DFT results

Crystal & Symmetry & observed & Functional & Remark & Result \\
\hline
Mn-Co-Sn compound MnCoSn$_{4}$ & I422 & - & DFT (PBE) & not the ground state & density 8.372 g/cm³; mean distance to the nearest neighbour 2.772 Å; lattice constant a 6.564 Å; lattice constant c 5.420 Å; mean distance from the Co site to its 10 nearest neighbours 2.785 Å \\
antiperovskite Ti$_{3}$InC & Pm$\bar{3}$m & a = 4.207 Å (perovskite, carbon content approximate) & DFT (PBEsol) & - & density 6.061 g/cm³; mean distance to the nearest neighbour 2.274 Å; lattice constant a 4.200 Å; mean distance from the Ti site to its 2 nearest neighbours 2.100 Å \\
gallium aluminum arsenide (GaAlAs$_{2}$) & F$\bar{4}$3m & - & DFT (PBEsol) & - & density 4.450 g/cm³; mean distance to the nearest neighbour 2.461 Å; lattice constant a 11.38 Å \\
Li-Mg-Sn compound Li$_{2}$MgSn & P6$_{3}$/mmc & - & DFT (PBEsol) & - & density 3.064 g/cm³; mean distance to the nearest neighbour 2.800 Å; lattice constant a 4.802 Å; lattice constant c 8.516 Å; mean distance from the Sn site to its 11 nearest neighbours 2.972 Å \\
CoFePt6 & I4/mmm & - & DFT (PBEsol) & - & density 18.83 g/cm³; mean distance to the nearest neighbour 2.712 Å; lattice constant a 5.448 Å; lattice constant c 7.636 Å; mean distance from the Co site to its 12 nearest neighbours 2.716 Å \\
Ba2SrHf3O9 & Pmm2 & - & DFT (PBEsol) & - & density 8.125 g/cm³; mean distance to the nearest neighbour 2.229 Å; lattice constant a 4.140 Å; lattice constant b 12.42 Å; lattice constant c 4.141 Å; mean distance from the Hf site to its 6 nearest neighbours 2.070 Å \\
beryllium cobalt germanide (BeCo$_{2}$Ge) & Fm$\bar{3}$m & a = 5.46 Å (MnCu2Al type (L2_1)) & DFT (PBEsol) & - & density 8.273 g/cm³; mean distance to the nearest neighbour 2.352 Å; lattice constant a 5.431 Å; mean distance from the Be site to its 8 nearest neighbours 2.352 Å \\
barium titanium zirconium oxide (Ba$_{3}$Ti$_{2}$ZrO$_{9}$) & Cmmm & - & DFT (PBEsol) & - & density 6.193 g/cm³; mean distance to the nearest neighbour 2.152 Å; lattice constant a 5.714 Å; lattice constant b 17.14 Å; lattice constant c 4.068 Å; mean distance from the Zr site to its 6 nearest neighbours 2.076 Å \\
AgCuSnBi & Pmm2 & - & DFT (PBE) & - & density 8.971 g/cm³; mean distance to the nearest neighbour 2.719 Å; lattice constant a 4.304 Å; lattice constant b 5.475 Å; lattice constant c 7.842 Å; mean distance from the Ag site to its 8 nearest neighbours 2.931 Å \\
beryllium zinc chloride (Be$_{2}$ZnCl$_{6}$) & C222 & - & r2SCAN meta-GGA & - & density 1.948 g/cm³; mean distance to the nearest neighbour 2.053 Å; lattice constant a 6.468 Å; lattice constant b 10.85 Å; lattice constant c 7.198 Å; mean distance from the Cl site to its first shell of neighbours 2.031 Å \\
rock-salt vanadium monocarbide & Fm$\bar{3}$m & density 5.8 g/cm³ (NaCl type, X-ray density), a = 4.18 Å (NaCl type) & DFT (PBEsol) & - & density 5.983 g/cm³; mean distance to the nearest neighbour 2.060 Å; lattice constant a 4.119 Å; mean distance from the V site to its 6 nearest neighbours 2.060 Å \\
barium aluminum titanium oxide (BaAl$_{2}$TiO$_{6}$) & P4/mmm & - & r2SCAN meta-GGA & - & density 5.420 g/cm³; mean distance to the nearest neighbour 1.981 Å; lattice constant a 3.727 Å; lattice constant c 7.392 Å; mean distance from the Ti site to its 12 nearest neighbours 2.495 Å \\